First-principles data

a free-standing (011) film of 8 cation layers cut from monoclinic (P21/c) HfO2, in-plane lattice relaxed, with areas as cut, bare by PBEsol on r²SCAN+rVV10 geometries (remark: not checked against measurements) → surface energy (mean of both faces) 1.61 J/m2, energy relative to the bulk monoclinic (P21/c) phase 468.8 meV per cation, magnitude of the difference between its faces' vacuum levels 0.01 eV
a-Ga-Zn-O (cation ratio Ga:Zn = 2:1), Ga atom (neighbours O at 1.81, 1.83 and 1.84 Å; nearest metal Ga at 2.88 Å; 1.81 Å from the defect) at an O vacancy (charge +1; the missing O was bonded to 2 Ga and 1 Zn; nearest metals Ga at 1.4 Å, Ga at 1.8 Å, Zn at 2.6 Å, Ga at 3.5 Å and Zn at 3.6 Å) by HSE06 on r²SCAN geometries (remark: not checked against measurements; a learned potential made the glass; this method's Ga and In couplings were 30 to 70% too small in two measured radicals; the isotropic part lacks core polarization; this form is never the stable one in HSE06) → isotropic ⁶⁹Ga hyperfine coupling 907 MHz, principal ⁶⁹Ga hyperfine value (smallest in size) 850 MHz, principal ⁶⁹Ga hyperfine value (middle in size) 852 MHz, principal ⁶⁹Ga hyperfine value (largest in size) 1019 MHz
bare W(110) slab, isopropanol adsorbed, in-plane cell area 1.13 nm², pressure of the gas 10 Pa by transition-state theory on rev-vdW-DF2//r²SCAN+rVV10 (remark: this method missed its lab check on desorption) → log10 of the equilibrium fractional coverage by the intact molecule, ignoring reactions (250 °C) -2.8
HfF4(100) with one added HfF4 unit, reaction Hf* + 4 F* + SiCl4(g) → HfF3Cl(g) + SiFCl3(g) at the added Hf atom (originally bonded to 6 F), 1.52 nm² cell by ωB97M-V//r²SCAN+rVV10 (remark: r2SCAN+rVV10 missed its lab check on which materials etch) → overall reaction energy per atom removed 1.82 eV
the gas-phase reaction SiCl3(CH2CH2CH3) + Si(OOH)(OSiH3)3 → Si(OSiH3)3(OOSiCl2(CH2CH2CH3)) + HCl, second reactant: a molecular model of a hydroperoxide; surface modeled: silica by PW6B95-D3(BJ)//ωB97X-D3(BJ) (remark: not checked against measurements) → reaction enthalpy at 298 K -15.4 kJ/mol
HfZrO4 (Pc), Al on Zr's site next to interstitial H, polar orthorhombic phase, Hf and Zr in alternate (001) planes, charge -2, C1 symmetry, local vibrational mode: the highest of 3 by HSE06 at r²SCAN's lattice → harmonic wavenumber (96-site cell, one k-point) 1485 cm-1
product complex of the gas-phase ligand exchange Ir(acac)(CO)2 + Zn(C2H5)2 → Ir(C2H5)(CO)2 + Zn(C2H5)(acac), singlet; acac: acetylacetonate by r²SCAN-D4//ωB97X-D3(BJ) (remark: not checked against measurements) → enthalpy at 298 K relative to the separated reactants -48.2 kJ/mol
4H-SiC (P6$_3$mc, no. 186), vacancy–Mg defect pair (Vac$_\text{Si}$–Mg$_\text{Si}$), 4H polytype, charge +1, spin 3/2, on the quasi-cubic site of Si and the quasi-cubic site of Si, about C1 symmetry, nucleus: Si with 4 C at 1.86 to 1.88 Å, 1.86 Å from the atom with the most spin by r²SCAN on HSE06 geometries (remark: a state with opposed spins is lower; the ground state is unsure; the isotropic part lacks core polarization) → isotropic ²⁹Si hyperfine coupling a 10.6 MHz, axial ²⁹Si hyperfine coupling b (A∥ = a + 2b) 0.50 MHz
gaseous 2-C5F8, name: octafluoro-2-pentyne by r²SCAN-D4//ωB97X-D3(BJ) → adiabatic ionization energy 11.11 eV
elementary step MoF₆* + SiI₃* → MoF₅* + SiFI₃* on Si-terminated tetragonal MoSi₂(112) by RPBE//rev-vdW-DF2 (remark: only an estimate, as no saddle converged; further bonds break past the saddle) → activation barrier from the separately adsorbed reactants 1.38 eV
gaseous Zn(NHtBu)⁻, singlet, anion of: (tert-butylamido)zinc by ωB97X-D3(BJ) → Hirshfeld charge on the Zn atom -0.41 e, Hirshfeld charge on the tert-butylamido ligand -0.58 e
rutile TiO$_2$/GeO$_2$ (100) superlattice, periodic 1/3 stack of cation planes, vanishing stress tensor, sp. gr. P2/m by r²SCAN+rVV10 (remark: not checked against measurements) → effective coordination number of Ge 6, largest displacement of Ge from its ideal site 0.05 Å, largest displacement of O from its ideal site 0.06 Å
low quartz (SiO$_2$), vacancy–F defect pair (Vac$_\text{Si}$–F$_\text{O}$), ground-state configuration in each charge state by DD-r²SCAN (remark: not checked against measurements) → lowest principal value of the elastic dipole (positive if it expands the crystal) (charge +1, Fermi level at the valence band top) -12.3 eV, middle principal value of the elastic dipole (positive if it expands the crystal) (charge +1, Fermi level at the valence band top) 1.8 eV, highest principal value of the elastic dipole (positive if it expands the crystal) (charge +1, Fermi level at the valence band top) 5.9 eV
gas-phase reaction WCl2(NMe2)4 → WCl(NMe2)4 + Cl by a collision-limit estimate on ωB97M-V//PBE0-D3(BJ) (remark: not checked against measurements; the functionals disagree widely) → log10 of an upper bound on the high-pressure rate constant in s⁻¹ (200 °C) -13.5, log10 of an upper bound on the high-pressure rate constant in s⁻¹ (300 °C) -8.2, log10 of an upper bound on the high-pressure rate constant in s⁻¹ (400 °C) -4.4
HfSiO$_4$/Si(001) interface, Hf atom (bonded to 6 O at 2.03 to 2.18 Å; 6.1 Å into the amorphous HfSiO4 from the interface) in a stack by PBEsol ΔSCF on HSE06 geometries (remark: atoms' shifts narrowly missed their lab check; one small model of the interface; a final state kept from drawing electrons into an empty level; the frozen core made Hf's shifts 21% too large in test molecules) → core-level Hf 4f binding-energy shift (relative to the mean line inside the amorphous HfSiO4) 0.33 eV, initial-state part of the Hf 4f shift (relative to the mean line inside the amorphous HfSiO4) 0.32 eV, final-state (screening) part of the Hf 4f shift (relative to the mean line inside the amorphous HfSiO4) 0.01 eV
a-Si$_3$N$_4$ with 4.3 NH$_2$/nm² and 4.3 NH/nm², 3-hexyne adsorbed, A = 1.16 nm² per cell by transition-state theory on HSE06-D3(BJ)//r²SCAN+rVV10 (remark: not checked against measurements; one patch of a glass that a learned potential made; the slab has a lower form) → Arrhenius activation energy of molecular desorption (250 °C) 0.72 eV, log10 of the rate constant of molecular desorption in s⁻¹ (150 °C) 8.3, log10 of the rate constant of molecular desorption in s⁻¹ (250 °C) 9.9, log10 of the rate constant of molecular desorption in s⁻¹ (350 °C) 11.0, log10 of the rate constant of molecular desorption in s⁻¹ (450 °C) 11.8
wurtzite GaN with Li on 8.33% of the cation sites and Nb on 8.33% of the cation sites, stress-free, one quasi-random Ga40Li4Nb4N48 cell, uniform polarization reversal through the layered hexagonal structure by r²SCAN+rVV10 (remark: this method missed its lab check; real films switch at far lower fields) → intrinsic coercive field from the path's steepest slope (forward) 25.9 MV/cm, intrinsic coercive field from the path's steepest slope (backward) 25.8 MV/cm
a-InGaZnO (In:Ga:Zn = 4:1:1), O atom (of a hydroxyl; neighbours Zn at 1.99 Å (which has 5 O), Ga at 2.07 Å (5 O), In at 2.24 Å (6 O); H at 1.025 Å; 1.03 Å from the defect) at interstitial H (charge +1; as a hydroxyl; nearest metals Zn at 2.3 Å, In at 2.6 Å, Ga at 2.7 Å, In at 2.7 Å and In at 2.9 Å), convolved with a 1 eV broadening function, energies calibrated on the observed peak of ZnO by LAK with a full core hole on r²SCAN geometries (remark: such values missed their lab check; a learned potential made the glass; includes a lasting rearrangement of the glass) → onset of the O K-edge absorption (where the cross-section reaches 0.25 Mb) 533.30 eV, centroid of the O K-edge absorption (over 528 to 548 eV) 539.95 eV, peak energy of the O K-edge absorption (1st of 2 peaks) 534.4 eV, peak energy of the O K-edge absorption (2nd of 2 peaks) 540.7 eV
gaseous C2H6Cl3NOSi (SMILES CN(C)O[Si](Cl)(Cl)Cl), from the crystal with space group P21/c, 8 formula units per primitive cell by rev-vdW-DF2 → dipole moment 2.95 D, mean Si-Cl bond length 2.041 Å, mean Si-O bond length 1.652 Å
wurtzite AlN with Sc on 50% of the cation sites, (0001) film at -3% biaxial strain, one quasi-random Al24Sc24N48 cell by r²SCAN+rVV10 → mean Bader charge of Al 2.49 e, mean Bader charge of Sc 1.87 e, mean Bader charge of N -2.18 e
gas-phase reaction NH2CH2CH2NH2 → CH2CH2NH2 + NH2 by a collision-limit estimate on ωB97M(2)//PBE0-D3(BJ) with Lindemann falloff (remark: not checked against measurements) → log10 of an upper bound on the rate constant in s⁻¹ (300 °C, in 100 Pa of N2) -14.3
N on O's site in amorphous In-Ga-Zn oxide (In:Ga:Zn = 10:1:1), at an O site originally bonded to In at 2.01 Å, In at 2.12 Å, In at 2.14 Å, Fermi level at the conduction band minimum, against ½N2 and ½O2 by HISS (remark: a learned potential made the glass; not checked against measurements, and a related check on crystals missed; a single hole may be bound too weakly; one site in one model) → formation energy (charge 0) 4.82 eV
GaP, phosphorus–gallium divacancy (Vac$_\text{P}$–Vac$_\text{Ga}$), charge -3, spin 1/2, about Cs symmetry, nucleus: Ga with 4 P at 2.35 to 2.37 Å, 3.95 Å from the atom with the most spin, mean of 2 alike by DD-PBE0 on HSE06 geometries (remark: the isotropic part lacks core polarization) → isotropic ⁶⁹Ga hyperfine coupling a 153 MHz, axial ⁶⁹Ga hyperfine coupling b (A∥ = a + 2b) 5.35 MHz
the aqueous equilibrium [TeO(OH)5]⁻ + C6H8O7 ⇌ [Te(C6H5O7)(OH)4]⁻ + 2 H2O, ligand, in any protonation state: citrate by PBE0-D3(BJ)/SMD//B3LYP-D4 with 12 explicit outer waters (remark: not checked against measurements, and ωB97M-V/SMD's mean absolute error on binding constants is 1.8 log units) → log10 of the equilibrium constant at 25 °C 3.9
CdTe (F-43m, no. 216), sulfur on a tellurium site at a coherent twin boundary (CTB) on (111), rotational twin, charge state 0 by PBEsol on r²SCAN geometries (remark: not checked against measurements) → segregation energy (on the site nearest the fault plane, negative if bound) -0.003 eV
a-InGaZnO (In:Ga:Zn = 5:1:3), In atom (neighbours O at 2.08, 2.09, 2.11, 2.22 and 2.34 Å; nearest metal Ga at 3.13 Å; 2.48 Å from the defect) at an O vacancy (charge +1; the missing O was bonded to 3 In and 1 Zn; nearest metals Zn at 1.8 Å, In at 2.2 Å, In at 2.3 Å, In at 2.5 Å and In at 3.6 Å) by r2SCAN (remark: not checked against measurements; a learned potential made the glass; it may ionize in a larger cell; this method's Ga and In couplings were 30 to 70% too small in two measured radicals; the isotropic part lacks core polarization; this form is never the stable one in HSE06) → isotropic ¹¹⁵In hyperfine coupling 120 MHz, principal ¹¹⁵In hyperfine value (smallest in size) 118 MHz, principal ¹¹⁵In hyperfine value (middle in size) 118 MHz, principal ¹¹⁵In hyperfine value (largest in size) 125 MHz
intact Zn–O bond near the amorphous Al$_2$O$_3$/amorphous In$_3$GaZn$_2$O$_8$ interface, 0.6 Å into the amorphous In3GaZn2O8 from interface 2, total charge 0, reaction: Zn-O + H2 → Zn-H + H-O by RPBE (remark: one path at one site in one model; may include a change elsewhere in the stack; the reactants have a lower arrangement; not checked against measurements) → forward barrier 0.19 eV, reaction energy (final less initial state) -0.79 eV
hydroxylated monoclinic ZrO2(-111), with 4.5 bridging OH per nm², reaction O-H* + Ru(EtCp)2 → O-Ru(EtCp)* + EtCpH (Ru(EtCp)2 = bis(ethylcyclopentadienyl)ruthenium) at a full inhibitor layer of butanethiol (bound by BuSH + OH* → C4H9S* + H2O; 3.0 per nm²), 1.33 nm² cell, gas at 10 Pa by transition-state theory on rev-vdW-DF2//r²SCAN+rVV10 (remark: not checked against measurements; from a constrained structure, not a true saddle; other bonds change too; with estimated vibrations) → log10 of the net rate per site in s⁻¹, ignoring competing reactions (150 °C) -36.1, log10 of the net rate per site in s⁻¹, ignoring competing reactions (250 °C) -29.6, log10 of the net rate per site in s⁻¹, ignoring competing reactions (350 °C) -25.1
reaction 3 Pt(MeCp)(CH3)3(g) + SiHCl3(g) → Pt3Si(s) + 3 cyclo[C(CH2)CHCHCHCH](g) + 2 C2H4(g) + 5 CH4(g) + 3 HCl(g) by RPBE//rev-vdW-DF2 (remark: this method missed its lab check, putting depositions too far uphill) → electronic reaction energy -1.94 eV, reaction free energy with each gas at 1 bar (200 °C) -8.14 eV, reaction free energy with each gas at 1 bar (300 °C) -9.29 eV, reaction free energy with each gas at 1 bar (400 °C) -10.42 eV
encounter complex in the gas-phase protolytic reaction of InCl$_3$ with HCOOH yielding In(HCOO)Cl$_2$ and HCl, in the singlet electronic state by ωB97X-D3(BJ) → H-Cl distance (bond that the reaction forms) 2.06 Å, H-Cl Mayer bond order (bond that the reaction forms) 0.17
two-atom system of uncharged C and O in free space, minimum-energy electronic state among those found by scalar-relativistic r²SCAN → highest occupied orbital energy (0.25 Å apart) -3.55 eV, highest occupied orbital energy (0.3 Å apart) -3.47 eV, highest occupied orbital energy (0.35 Å apart) -3.36 eV, highest occupied orbital energy (0.4 Å apart) -2.41 eV, highest occupied orbital energy (0.45 Å apart) -3.79 eV, highest occupied orbital energy (0.5 Å apart) -7.09 eV
surface decomposition of CH$_3$CH$_2$CH$_2$CH$_3$* to CH$_3$CH$_2$CH$_2$CH$_2$* + H* on the Si termination of NbSi$_2$(10-12) by rev-vdW-DF2 (remark: the surface itself rearranges) → C-H distance in the transition state (breaking bond) 1.66 Å, magnitude of the transition state's imaginary frequency (rigid slab) 921 cm-1, net Bader charge on the adsorbate in the transition state -0.48 e, zero-point correction to the forward barrier -0.15 eV